DFT results

When the recoil ejection of SiH from the surface of Si(111), with one H on each top Si atom, then modified (added H: 1.7 per nm²) (kick along the outward normal to the group SiH as a whole, which has 3 Si-Si bonds to the surface and whose Si lies 1.50 Å below the highest atom, 1.15 nm² cell at 0 K) is calculated with r2SCAN molecular dynamics (remark: not checked against measurements), the outward translational energy of desorbed SiH (estimated, 9.896 eV recoil) is 0.29 eV and the outward translational energy of desorbed SiH (estimated, 10.44 eV recoil) is 0.73 eV.